Calculations on monoclinic TlBSe₃ (Cc) with perturbation theory (r²SCAN) yield an ε_inf specified in the AMSET settings of 7.7.
With HSE06, we obtain for orthorhombic gadolinium gallium oxide (Gd₃GaO₆) (Cmc2₁) a calculated min. direct gap of 5.41 eV and a calculated SOC-corrected band gap of 5.24 eV.
Calculations on tetragonal lanthanum indium oxide (La₄In₂O) (I4/mmm) with PBEsol yield an average volume per atom of 28.7 Å³ per atom.
Calculations on monoclinic ScBr₂Cl (C2/m) with r²SCAN+rVV10 yield a phonon thermal conductivity κ_ph in the direction where it is highest, from the Boltzmann equation with r2SCAN at 300 K of 2.85 W/(m·K).
With r²SCAN+rVV10, we obtain for monoclinic barium palladium sulfide (BaPd₂S₄) (P2₁/m) an enthalpy of formation of -1.02 eV per atom.
Calculations on orthorhombic CaPdIn₂ intermetallic (Cmcm) with r²SCAN yield a theoretical density of 6.87 g/cc, an energy relative to competing phases of -42 meV per atom, a cohesive energy (E_coh) of 3.46 eV per atom and a N(E_F) of 0.39 per eV per atom.
Calculations on CaZn2O3 (Cmc21) with r²SCAN yield a total magnetic moment per atom of 0.00 Bohr magnetons per atom.
With HSE06, we obtain for columbite-type cadmium metatantalate a calculated band gap E_g of 4.27 eV.